Simulation summary

| Crystal | Symmetry | System | Method | Remark | Result |
|---|---|---|---|---|---|
| one Ga atom on free-standing pristine monolayer 1H-NbS2 | - | - | RPBE on rev-vdW-DF2 geometries | the same calculation in r2SCAN+rVV10 missed its lab check | adsorption energy at the most stable site, relative to the isolated atom (positive = bound) 2.85 eV; energy at the penetration transition state, referenced to the free atom 1.31 eV |
| SiH2Cl2(ads) on clean Al(111) | - | coverage 0.91 per nm², intact | rev-vdW-DF2 | partly dissociated, with a bond stretched by over 18%; at best metastable, as a reacted form is lower in r2SCAN+rVV10 | shortest adsorbate–surface Cl–Al distance 2.35 Å |
| fluorite-type CoSi2 | - | Co-vacancy-assisted migration of Co-site Ru, path: the lowest for long-range travel | DFT-r2SCAN | a rival form or path lies close; not checked against measurements | lowest principal component of the activation elastic dipole tensor, transition state minus the orientation average of the ground state (positive if the crystal expands) -1.6 eV; intermediate principal component of the activation elastic dipole, saddle point minus orientation-averaged ground state (positive if it expands the crystal) 9.4 eV; largest principal value of the saddle-point elastic dipole tensor relative to the orientationally averaged ground-state dipole tensor (positive for lattice expansion) 12.9 eV |
| amorphous InGaZnO4 with a low mass density of 5.53 g cm⁻³ | - | O atom (bonded to 2 In and 2 Zn at 1.96 to 2.25 Å), defect-free, quenched sample 6 | r2SCAN with semicore states | such values missed their lab check; a learned potential made the glass; the sign means little, as η is near 1 | ¹⁷O QCC (C_Q) 1.95 MHz |
| Zr substituting for Al at the Σ5 (310)[001] symmetric tilt grain boundary in NiAl with the CsCl structure | - | substituting for Al 1.3 Å from the boundary plane, one solute atom per 0.78 nm² | DFT-r2SCAN | not checked against measurements | E_seg vs. substitutional solute in bulk NiAl (E_seg < 0: segregation favored) -0.10 eV |
| hexagonal Al3Ir | P63/mmc | jump of one matrix aluminum atom into an adjacent vacant aluminum site, 2.64 Å jump with fractional vector 0, 0, 0.34, from the 4f Al site to an equivalent one | RPBE | not checked against measurements; the lattice has imaginary phonons in one or more functionals; sensitive to the k-points | migration energy Em 0.58 eV |
| HfZrO4 | Cmmm | H on O's site, on the 4g site with 1 Hf + 2 Zr neighbours at a mean 2.10 Å | DD-RSH-CAM | the carriers may be the host's own; a further charge may be stable; this method missed its lab check | highest thermodynamically stable charge state 1 e; lowest stable net charge 0.00 e |
| bare RuAl(110) | - | surface Ru atom (bonded to H, 6 Al and 4 Ru, and to Si of the adsorbate; 0.1 Å above the adsorbate-free surface's top heavy atom; one of 2 alike) beside reacted SiH3 (split into SiH (on Ru) and 2 × H (on Ru)), coverage 1.00 per nm² | r2SCAN on r2SCAN+rVV10 geometries | other products may be lower | ground-state QTAIM charge of Ru -1.85 e; atoms-in-molecules (AIM) charge on Ru with the core vacancy present and its charge counted -1.70 e |
| wurtzite CdSe | P63mc | Sb_Cd | DFT-HSE06 | a charge may not be stable | no-phonon line energy for electron trapping by the defect in charge state +2 1.33 eV; lattice relaxation energy for electron capture by the +2 charge state 0.40 eV; mean phonon energy ħω for electron capture at q = +2 23 meV; Huang–Rhys factor (lower bound) for electron capture in the +2 charge state 17.7; classical electron capture barrier ΔEb (initial charge +2) 0.53 eV; PL peak position for radiative electron capture by the +2 charge state 0.93 eV |
| GaAs | - | Pd_i, with the pure elements as reservoirs | DFT-HSE06 | a lower state may be missing; a hybrid suits this metal reservoir poorly; not checked against measurements | energy of defect formation with the Fermi level at the gap centre 0.97 eV; preferred defect charge q with the electron chemical potential at mid-gap 0.00 e; ΔEf(q = 0) with the Fermi energy at the VBM 0.97 eV |
| SbMe3 adsorbed on bare Cu(111) | - | coverage 1.14 per nm², intact | vdW-DF2 | - | shortest adsorbate–surface Sb–Cu distance 2.66 Å |
| substitutional nitrogen impurity (N_O) in amorphous In-Ga-Zn-O of composition In:Ga:Zn = 3:1:2 | - | at an O site originally bonded to Ga at 1.95 Å, In at 2.08 Å, In at 2.19 Å, In at 2.27 Å, Fermi level at the conduction band minimum, against ½N2 and ½O2 | DFT-HSE06 | a learned potential made the glass; not checked against measurements, and a related check on crystals missed; a single hole may be bound too weakly; one site in one model | formation energy in charge state 0 4.56 eV |
| Co(0001) surface with a monolayer of hydrogen adsorbed at fcc hollow sites | - | - | RPBE ΔSCF on r2SCAN+rVV10 geometries | its calibration, in a metal, may not carry over | Co 2p3/2 core-level binding energy of interior atoms in the bulk, relative to EF and calibrated against one experimental line 778.29 eV |
| 2H-MoS2:As (P63/mmc, [As] = 3.7×10²⁰ cm⁻³, 1% of S sites) | - | bulk layered crystal, periodic array of neutral dopants, at the undoped r2SCAN+rVV10 lattice, no spin-orbit coupling | TASK on r2SCAN+rVV10 geometries | the same calculation in HSE06 missed its lab check; the band edge that is followed isn't the host's outermost in this method | computed change in the gap between the host-like VBM and CBM on doping -0.035 eV |
| amorphous Si3N4, surface groups: 4.3 NH2/nm² + 4.3 NH/nm² | - | reaction Mo(PhEt)2 → Mo(PhEt)* + PhEt (Mo(PhEt)2 = bis(ethylbenzene)molybdenum), 1.16 nm² cell | HSE06-D3(BJ)//r2SCAN+rVV10 | not checked against measurements; a structure isn't fully relaxed; its edge-sharing tetrahedra may be unusually reactive; one patch of a glass that a learned potential made; the slab has a lower form | reaction energy between isolated reactants and isolated products 0.86 eV |
| pyridine adsorbed on Si(100)-(2×1), with one NH2 and one H on each dimer, and every NH2 on the same side of the row | - | coverage 0.85 per nm², intact | RPBE-D3//r2SCAN+rVV10 | not checked against measurements | adsorption energy, negative when adsorption is favourable -0.49 eV |
| aqueous Hf-O scission with HF2⁻ as the etching species (Hf(OH)3-OHf(OH)3 cluster for HfO2) | - | 2 further explicit waters, etchant at 1 mol/L, a path on which the metal first binds the new group | PBE0-D3(BJ)/SMD//B3LYP-D4 | this method missed its lab check; the metal has fewer neighbors than in many solids, so may react far more easily than its film; the metal may hold too few waters; ωB97M-V's barriers on metals are below measured ones; forms with a further bridge, which can be much lower, were left out | overall free-energy barrier ΔG‡ (25 °C, largest climb from the reactants or any earlier minimum) 56.9 kJ mol⁻¹; log10(k_Eyring/s⁻¹) per bond at 25 °C with 1 mol/L etchant 2.8 |
| ZrCl4 adsorbed on Ge(100)-(2×1), with one Cl on each dimer atom | - | coverage 0.78 per nm², intact | r2SCAN+rVV10 | - | Bader charge on the adsorbate (net, positive for electron loss) -0.03 e; adsorbate-induced shift of the vacuum level 0.33 eV |
| Mo(110)/wz-Al0.67Sc0.33N(0001)/Mo(110) heterostructure under short-circuit conditions | - | 6 cation planes thick, ordered alloy with zigzag chains of the rarer cation, bcc Mo strained to fit the film, abrupt single-domain model | RPBE on r2SCAN+rVV10 geometries | the same calculation in r2SCAN+rVV10 missed its lab check; the film is so thin that its interfaces distort its middle; includes any change in the interface's bonding | Φn(P away from electrode) − Φn(P toward electrode) -0.48 eV |
| gaseous GeCl2(OMe) | - | name: dichloro(methoxo)germanium | ωB97M-V//ωB97X-D3(BJ) | - | Cl 3p character of the vertically ionized orbital 30 %; Ge 4s character of the vertically ionized orbital 24 %; Ge 4p character of the vertically ionized orbital 24 %; O 2p character of the vertically ionized orbital 15 %; share of the vertical-ionization hole orbital not accounted for by the isolated atoms' occupied shells 4 %; root-mean-square orbital radius r_rms of the electron removed by vertical ionization 1.9 Å |
| tetragonal La2MgNi2 | P4/mbm | r2SCAN structure | r2SCAN + spin-orbit coupling + Boltzmann transport with a constant mean free path | the same calculation in r2SCAN missed its lab check | 1/(e·abs(mean RH)) at 295 K 5.61 ×10²² cm⁻³; Hall mobility μH at 295 K per nanometer of mean free path 0.630 cm²/(V s) |
| vacancy of O at the 180° domain wall on (11-20) in R3c LiNbO3 | - | the Y wall, charge +2, defect at (0.875, 0.25, 0.625) of the non-polar parent's rhombohedral cell, one defect per 82 Å² of wall | HSE06 on r2SCAN+rVV10 geometries | not checked against measurements; uncorrected for its images' field, which can attract the wall | easier-direction activation barrier for a domain-wall step across the defect 0.001 eV; barrier to the wall stepping through the defect in the less favourable direction 0.046 eV; overall migration barrier of the domain wall past the defect in the easier direction 0.367 eV; overall DW propagation barrier across the defect site (harder direction) 0.370 eV |
| gas-phase reaction HfCl3(NiPr2) → HfCl3(NHiPr) + propene | - | - | ωB97M(2)//PBE0-D3(BJ) | not checked against measurements | enthalpy change of the reaction at 298 K 84.1 kJ mol⁻¹ |
| quartz (SiO2) | P3221 | Au_i, charge 0, spin 1/2, about C1 symmetry, nucleus: O with 2 Si at 1.62 to 1.63 Å, 3.07 Å from the atom with the most spin | DFT-HSE06 | this charge is never the stable one | ¹⁷O principal hyperfine coupling constant (smallest in magnitude) -11.9 MHz; intermediate-magnitude principal value of the ¹⁷O hyperfine tensor -12.0 MHz; largest-magnitude principal value of the ¹⁷O hyperfine tensor -15.9 MHz; core-polarization contribution to the ¹⁷O isotropic hyperfine coupling constant 0.69 MHz |